K₂AlCO₇P (P2₁/m) by r2SCAN meta-GGA => electron effective mass 0.58 mₑ